Relaxed structures from a DFT study of these cases:
- an O dangling bond (backed by one Si) with Cl in place of the O near the interface of SiO2 on Si0.75Ge0.25(001) strained to Si
- an O dangling bond (backed by one Si) near the interface of SiO2 on Si0.75Ge0.25(001) strained to Si

They can include metastable forms and reference structures, such as a clean host or a free molecule. Learned potentials proposed many of the starting structures, and made any amorphous part.

A periodic cell (ClGe20H5O68Si113), relaxed in r2SCAN:
207
Lattice="10.8886 0 0 0 10.8886 0 0.5327 0.1803 30.2467" pbc="T T T"
O 2.819 8.215 0.155
O 8.32 2.725 0.268
Si 4.416 4.127 0.62
Si 1.66 7.123 0.602
Si 3.945 9.334 0.625
Si 1.289 1.302 0.701
Si 7.25 1.576 0.783
Si 7.46 7.392 0.768
Si 9.153 9.117 0.753
Si 9.422 3.8 0.868
Si 2.818 5.423 1.833
Si 5.584 8.216 1.944
Si 2.83 0.057 1.964
Si 8.308 5.541 1.995
Si 0.102 8.216 1.979
Si 5.68 2.786 2.058
Si 8.298 10.859 2.104
Si 0.046 2.617 2.177
Si 4.215 1.416 3.326
Si 1.506 4.08 3.312
Si 4.205 6.783 3.254
Si 1.477 9.57 3.344
Si 6.991 4.161 3.413
Si 9.704 6.819 3.386
Si 6.856 9.559 3.412
Si 9.618 1.287 3.525
Si 2.874 8.181 4.65
Si 2.876 2.77 4.71
Si 8.298 8.197 4.717
Ge 5.509 0.032 4.788
Si 8.312 2.764 4.783
Ge 0.145 5.416 4.759
Ge 5.526 5.458 4.751
Ge 0.128 10.83 4.845
Ge 1.54 6.841 6.128
Ge 6.945 6.846 6.147
Si 4.157 9.506 6.138
Ge 1.522 1.404 6.152
Ge 6.932 1.416 6.177
Si 4.188 4.085 6.16
Si 9.666 4.066 6.179
Si 9.613 9.485 6.194
Si 5.548 2.762 7.55
Si 8.304 5.434 7.52
Si 2.867 5.452 7.543
Si 5.544 8.2 7.528
Si 11.006 8.157 7.531
Si 2.845 10.877 7.53
Si 8.293 10.892 7.547
Si 11.015 2.73 7.558
Si 4.185 1.383 8.87
Si 9.639 1.373 8.918
Si 1.513 4.072 8.894
Si 6.95 4.087 8.9
Si 4.206 6.834 8.91
Si 9.653 6.793 8.88
Si 1.479 9.517 8.887
Si 6.917 9.538 8.894
Si 8.295 8.163 10.217
Si 2.882 2.74 10.269
Si 8.299 2.748 10.293
Ge 5.572 5.44 10.29
Ge 11.001 5.403 10.271
Si 2.849 8.201 10.276
Ge 5.522 10.91 10.268
Ge 10.994 10.861 10.295
Si 9.595 9.471 11.643
Ge 1.534 1.371 11.678
Ge 6.886 1.415 11.699
Si 4.218 4.067 11.693
Si 9.656 4.063 11.706
Ge 1.513 6.788 11.672
Ge 6.977 6.831 11.696
Si 4.165 9.566 11.684
Si 11.04 2.716 13.049
Si 10.934 8.097 13.002
Si 5.555 8.232 12.998
Si 8.216 10.819 12.979
Si 2.909 5.428 13.07
Si 8.333 5.429 13.097
Si 2.857 10.902 13.134
Si 5.533 2.78 13.161
Si 9.6 1.282 14.238
Si 1.419 9.42 14.307
Si 1.557 4.051 14.414
Si 4.268 6.88 14.373
Si 6.878 9.523 14.427
Si 6.974 4.131 14.502
Si 9.646 6.796 14.499
Si 4.181 1.417 14.562
Si 10.893 10.744 15.565
Si 8.374 2.646 15.693
Si 2.804 8.153 15.699
Ge 11.089 5.408 15.818
Ge 5.766 5.731 15.847
Si 8.273 8.218 15.803
Ge 5.577 10.912 15.902
Si 3.023 2.962 15.957
O 1.076 0.902 16.241
Si 10.073 3.611 16.978
Si 7.298 1.157 17.141
Si 4.206 4.594 17.093
Si 1.814 6.57 17.122
Si 3.953 9.61 17.092
Si 9.422 9.759 17.091
Si 0.798 1.986 17.414
O 2.307 2.602 17.455
Ge 6.937 7.178 17.499
O 8.366 10.901 17.646
O 3.023 5.598 17.656
H 3.021 10.535 17.796
H 9.647 3.967 18.343
O 6.806 2.013 18.441
O 5.016 3.982 18.369
O 1.107 7.216 18.438
O 9.995 8.971 18.415
Si 5.334 8.558 18.608
O 11.158 1.128 18.69
Si 6.33 3.408 19.107
O 7.554 4.479 19.146
O 9.594 6.423 19.192
Si 10.634 7.678 19.166
Si 8.012 6.033 19.382
O 5.936 9.844 19.459
O 4.743 7.524 19.749
Si 10.909 1.218 20.281
O 5.878 3.1 20.612
O 9.334 1.189 20.701
O 0.7 2.624 20.703
O 11.047 8.149 20.658
O 4.656 0.784 21.024
O 7.749 6.333 20.971
Si 5.64 10.394 20.96
O 0.708 10.794 20.951
O 3.289 2.979 21.194
Si 4.547 7.651 21.358
Si 4.744 2.34 21.464
Si 10.948 9.454 21.608
O 7.044 10.878 21.575
Si 1.789 3.312 21.668
O 1.564 4.921 21.657
O 3.025 7.224 21.701
Si 8.598 0.267 21.835
O 4.915 9.183 21.771
O 9.37 9.734 21.868
O 5.511 6.658 22.18
Si 7.011 6.114 22.406
Si 2.322 6.044 22.561
O 6.992 4.556 22.867
O 5.217 2.532 22.998
O 0.808 9.175 23.002
O 8.742 1.004 23.257
O 3.466 5.229 23.35
Cl 1.459 2.486 23.497
O 1.321 6.687 23.642
O 7.683 6.978 23.601
Si 6.205 3.511 23.839
Si 0.659 8.063 24.167
O 10.004 7.764 24.443
Si 8.121 1.238 24.725
O 7.215 2.578 24.686
O 5.337 4.369 24.898
Si 3.931 5.159 24.889
Si 8.579 7.229 24.926
O 7.243 10.822 25.159
O 4.127 6.654 25.468
O 1.343 8.6 25.509
O 9.373 1.485 25.718
O 2.768 4.37 25.664
O 8.737 5.823 25.732
O 7.967 8.371 25.908
O 5.458 8.896 25.973
H 2.804 10.597 26.049
Si 6.92 9.584 26.165
O 0.775 2.748 26.443
Si 4.565 7.698 26.625
Si 2.135 9.436 26.646
Si 10.171 2.269 26.882
Si 2.065 3.616 26.888
O 9.339 3.624 27.228
Si 8.983 5.211 27.215
O 3.251 8.408 27.26
O 3.157 2.627 27.552
O 5.338 4.162 27.647
O 5.4 6.848 27.737
O 6.979 10.205 27.667
O 1.087 9.965 27.766
O 1.667 4.764 27.945
O 10.22 6.042 27.886
O 5.406 1.457 27.962
O 10.341 1.198 28.095
O 7.625 5.419 28.06
Si 4.603 2.833 28.236
Si 6.037 5.473 28.32
Si 6.179 0.247 28.724
Si 0.579 5.566 28.814
Si 11.029 10.784 28.791
O 9.927 9.767 29.422
O 1.356 6.795 29.521
O 5.118 10.207 29.527
H 7.717 7.335 29.579
O 7.228 0.951 29.723
O 4.445 3.13 29.825
O 10.865 4.533 29.889
O 5.769 5.393 29.926
H 2.353 2.448 29.981
O 0.986 0.369 30.08

A periodic cell (ClGe20H5O68Si113), relaxed in HSE06:
207
Lattice="10.8886 0 0 0 10.8886 0 0.5327 0.1803 30.2467" pbc="T T T"
O 2.827 8.207 0.183
O 8.319 2.725 0.296
Si 4.423 4.134 0.633
Si 1.67 7.114 0.622
Si 3.95 9.327 0.648
Si 1.294 1.291 0.717
Si 7.251 1.574 0.797
Si 7.472 7.391 0.795
Si 9.164 9.118 0.77
Si 9.424 3.796 0.891
Si 2.83 5.424 1.854
Si 2.826 0.042 1.983
Si 8.313 5.537 2.017
Si 0.107 8.209 1.992
Si 5.591 8.211 1.961
Si 5.679 2.781 2.068
Si 8.3 10.857 2.116
Si 0.052 2.608 2.188
Si 4.213 1.411 3.333
Si 1.513 4.073 3.318
Si 4.212 6.782 3.27
Si 6.991 4.155 3.423
Si 9.708 6.816 3.399
Si 1.479 9.559 3.36
Si 6.862 9.555 3.422
Si 9.62 1.284 3.535
Si 2.879 2.766 4.717
Si 2.878 8.175 4.661
Si 8.303 8.194 4.723
Ge 5.51 0.029 4.793
Si 8.314 2.761 4.789
Ge 0.151 5.41 4.764
Ge 5.529 5.453 4.761
Ge 0.128 10.823 4.853
Ge 1.543 6.835 6.135
Si 4.159 9.503 6.144
Ge 1.524 1.4 6.157
Ge 6.934 1.412 6.181
Si 4.189 4.08 6.167
Si 9.668 4.061 6.182
Ge 6.948 6.843 6.153
Si 9.613 9.481 6.201
Si 2.87 5.447 7.547
Si 8.308 5.429 7.521
Si 5.545 8.197 7.53
Si 11.007 8.153 7.532
Si 2.848 10.873 7.532
Si 8.294 10.888 7.55
Si 11.015 2.727 7.56
Si 5.549 2.759 7.552
Si 4.186 1.381 8.867
Si 9.638 1.372 8.915
Si 1.514 4.068 8.893
Si 6.953 4.082 8.896
Si 4.206 6.832 8.909
Si 9.653 6.79 8.877
Si 1.48 9.512 8.883
Si 6.918 9.535 8.893
Si 8.296 8.159 10.21
Si 2.883 2.737 10.262
Si 8.298 2.744 10.289
Ge 5.574 5.437 10.284
Ge 11.002 5.402 10.266
Si 2.849 8.198 10.271
Ge 5.523 10.908 10.264
Ge 10.995 10.857 10.287
Si 9.595 9.467 11.633
Ge 1.535 1.367 11.669
Ge 6.886 1.414 11.697
Si 4.217 4.064 11.683
Si 9.654 4.061 11.697
Ge 1.513 6.787 11.669
Ge 6.977 6.83 11.688
Si 4.162 9.565 11.675
Si 11.039 2.715 13.032
Si 10.931 8.1 12.996
Si 5.55 8.23 12.984
Si 8.219 10.812 12.969
Si 2.912 5.423 13.059
Si 8.331 5.426 13.084
Si 2.856 10.898 13.125
Si 5.528 2.779 13.153
Si 9.604 1.281 14.22
Si 1.42 9.421 14.3
Si 1.555 4.046 14.394
Si 4.266 6.879 14.359
Si 6.873 9.519 14.411
Si 6.97 4.131 14.484
Si 9.638 6.798 14.482
Si 4.175 1.415 14.55
Si 10.889 10.745 15.553
Si 8.372 2.642 15.662
Si 2.806 8.151 15.686
Ge 11.088 5.408 15.787
Ge 5.766 5.734 15.831
Si 8.257 8.209 15.787
Si 3.011 2.96 15.941
Ge 5.574 10.909 15.884
O 1.061 0.887 16.258
Si 10.066 3.615 16.941
Si 7.299 1.16 17.114
Si 4.199 4.592 17.07
Si 1.81 6.565 17.1
Si 3.957 9.605 17.08
Si 9.409 9.753 17.061
Si 0.786 1.994 17.405
O 2.294 2.606 17.433
Ge 6.931 7.174 17.495
O 3.018 5.595 17.63
O 8.363 10.901 17.613
H 3.023 10.531 17.777
O 5.019 3.982 18.339
H 9.626 3.986 18.297
O 6.809 2.026 18.406
O 1.093 7.207 18.409
O 9.989 8.959 18.373
Si 5.329 8.559 18.608
O 11.143 1.177 18.701
Si 6.326 3.409 19.083
O 7.548 4.48 19.138
Si 10.629 7.68 19.14
O 9.588 6.427 19.187
Si 8.011 6.03 19.38
O 5.926 9.845 19.456
O 4.741 7.532 19.751
Si 10.898 1.241 20.291
O 5.863 3.093 20.582
O 11.05 8.17 20.62
O 9.327 1.205 20.717
O 0.685 2.638 20.738
O 0.699 10.809 20.938
O 4.652 0.785 21.016
O 7.754 6.321 20.969
Si 5.635 10.396 20.954
O 3.281 2.978 21.185
Si 4.737 2.341 21.446
Si 4.553 7.658 21.359
Si 10.942 9.463 21.58
O 7.04 10.877 21.565
Si 1.791 3.316 21.684
O 1.57 4.923 21.683
O 3.037 7.219 21.705
Si 8.592 0.263 21.832
O 4.909 9.192 21.768
O 9.365 9.733 21.836
O 5.531 6.684 22.182
Si 7.022 6.119 22.407
Si 2.328 6.053 22.574
O 6.978 4.564 22.869
O 5.215 2.538 22.974
O 0.795 9.18 22.974
O 8.736 0.967 23.267
O 3.467 5.245 23.37
Cl 1.491 2.476 23.506
O 1.324 6.71 23.641
O 7.713 6.968 23.601
Si 6.196 3.508 23.827
Si 0.662 8.088 24.156
O 10.014 7.787 24.459
Si 8.114 1.235 24.726
O 7.21 2.571 24.658
O 5.324 4.343 24.898
Si 3.932 5.151 24.904
Si 8.593 7.241 24.932
O 7.231 10.832 25.183
O 4.146 6.638 25.49
O 1.36 8.649 25.479
O 9.363 1.502 25.715
O 2.764 4.372 25.678
O 8.761 5.847 25.751
O 7.963 8.385 25.899
O 5.458 8.888 25.994
H 2.824 10.617 26.085
Si 6.913 9.588 26.179
O 0.777 2.739 26.447
Si 4.564 7.691 26.641
Si 2.139 9.448 26.646
Si 10.169 2.271 26.88
Si 2.058 3.615 26.896
O 9.352 3.635 27.227
Si 8.99 5.219 27.226
O 3.24 8.4 27.251
O 3.154 2.638 27.569
O 5.343 4.16 27.663
O 6.963 10.208 27.681
O 5.391 6.845 27.76
O 1.079 9.96 27.761
O 1.644 4.757 27.949
O 10.213 6.043 27.923
O 5.393 1.46 27.995
O 10.334 1.188 28.081
O 7.621 5.42 28.055
Si 4.598 2.84 28.254
Si 6.039 5.472 28.331
Si 6.174 0.249 28.746
Si 0.576 5.559 28.837
Si 11.03 10.785 28.788
O 9.94 9.771 29.442
O 1.371 6.773 29.546
H 7.734 7.321 29.609
O 5.125 10.208 29.559
O 7.227 0.953 29.738
O 4.435 3.151 29.837
O 10.868 4.532 29.916
O 5.783 5.389 29.937
H 2.393 2.441 30.026
O 0.995 0.387 30.062
